monoclinic TiTaSi4 [C2], zirconium substituting for titanium (Zr(Ti)), 1 out of 5 by PBEsol => density of states within about 0.4 eV of the Fermi energy 0.404 states/eV per atom
Ga4Sb3P [P-43m] by LDA => density of states within about 0.4 eV of the Fermi energy 0.056 states/eV per atom, ω_max(Γ) of the simulation cell 316.8 1/cm
B1 HfN, neutral nitrogen vacancy (V(N)), supercell of 32 atoms by LDA => density of states within about 0.4 eV of the Fermi energy 0.323 states/eV per atom
orthorhombic HfTiN [Cmmm] by r2SCAN => density of states within about 0.4 eV of the Fermi energy 0.437 states/eV per atom